Task: estimate the PBE0-D3(BJ)//ωB97X-D3(BJ) result for gaseous SnCl2I2 (name: dichlorodiiodotin) (remark: not checked against measurements; probably a little low, as the bonds to iodine come out too short).
Answer: vertical first electron affinity 1.69 eV and vertical detachment energy of the anion 3.39 eV